When the (100) surface of BaAl2S4 (I422) (15.3 Å film) is calculated with BEEF-vdW (remark: doubtful: it includes the strain energy of another functional's geometry), the surface energy is 0.29 J/m2.
We ran GGA-PBEsol on chalcopyrite BeGeAs2 and found that its formation energy is -0.16 eV/atom.
We ran GGA-PBEsol on a neutral indium antisite on the gold site (next to 1 Bi, 6 In and 1 Sn) in rhombohedral BiSnIn2Au2 (No. 160) (supercell size: 24 atoms) and found that its density of states within about 0.4 eV of the Fermi level is 0.422 states/eV per atom.
When a (100) slab of tetragonal GaIn2As2Sb (No. 119) (6.4 Å slab) is calculated with HSE, the ionization potential is 4.93 eV.
When Y3RhAgPdGa3 (P-6) is calculated with GGA-PBEsol, the formation energy is -0.75 eV/atom.
We ran HSE on a (110) slab of tetragonal RuTa5 (No. 123) (4.5 Å slab) (remark: doubtful: it includes the strain energy of another functional's geometry) and found that its surface energy is 2.82 J/m2.
We ran PBEsol+DMFT on La4Ti3O12 (R-3) and found that its largest lasting moment of a d shell in the paramagnet is 0.011 μB and its largest instantaneous moment of a d shell is 1.181 μB.
We ran PET-OMAD-S (machine-learned potential) on tetragonal AlGaInTe4 (No. 82) and found that its volume is 32.6 Å³/atom.
When a (110)-oriented film of GaPtCoMn (around 8 Å in thickness) is calculated with LDA, the magnetic moment is 1.14 μB/atom.
We ran GGA-PBEsol on tetragonal Au2MnNb (No. 123) and found that its lattice constant a is 2.839 Å and its lattice constant c is 7.996 Å.
When orthorhombic CoHfGe (No. 62) is calculated with LDA, the theoretical band gap is 0.00 eV.
We ran MGGAC on a (100) slab of tetragonal FeMnLaSi2 (No. 119) (7.9 Å slab) and found that its density of states within about 0.2 eV of the Fermi level is 0.563 states/eV per atom, its spin polarisation near the Fermi level is 1.70 % and its largest spin moment on one atom is 3.754 μB.